According to r²SCAN, ZnBe2Te3 (Cc) has a calculated band gap of 2.39 eV.
According to HSE, ThAsH (P63/mmc) has a calculated minimum direct band gap of 1.15 eV.
According to HSE, Cd2Ge2AsP3 (C2) has a calculated minimum direct band gap of 1.35 eV.
At the r2SCAN+rVV10 level, SnGeSe2 (P21/c) shows a shear modulus μ of 20 GPa and an elastic modulus of 48 GPa.
At the Meep, on r2SCAN with the gap of HSE06 level, LiGaN (P-3m1) shows a WGP extinction ratio at λ = 193 nm of 34.5 dB and a transmittance of the wire-grid polarizer at 193 nm of 21 %.
According to r2SCAN, of the electrons alone, at long wavelengths, BS (boron monosulfide) (I4/m) has a birefringence of 0.193 and a RI of 2.487.
According to r²SCAN, Hf3Ta2CuSn3 (P63/mcm) has a net spin moment of 0.00 μB per atom.
According to r²SCAN, Zn2AuAlTe4 (I-42m) has a V/N of 29.3 A^3/atom.
At the HSE level, Zn5SeS4 (I-4m2) shows a calculated minimum direct band gap of 3.05 eV and a calculated band gap including spin-orbit coupling of 2.97 eV.
At the HSE level, LaAlN2 (P21/c) shows a static dielectric constant ε0 of 32.2.
According to Boltzmann equation in PBEsol, In2Ga3O6N (R3m) (temperature: 300) has an isotropic average of κph at room temperature from the Peierls-Boltzmann equation at the PBEsol level of 18.80 W/(m·K), a smallest principal value of the PBEsol BTE lattice thermal conductivity tensor at room temperature of 13.39 W/(m·K), a max/min anisotropy ratio of κ_lat at room temperature from Boltzmann transport calculations using the PBEsol functional of 1.61, a PBEsol-BTE average phonon linewidth normalized by frequency at room temperature of 1.44 % and a ratio of off-diagonal to total phonon thermal conductivity at room temperature in a PBEsol BTE calculation of 1.54 %.
According to HSE, Ba2SnO2S2 (I4/mmm) has a calculated band gap of 1.86 eV.